Computed values

KCdCl2Br in P4/mmm by DFT (LDA) -> electron effective mass 0.20 m0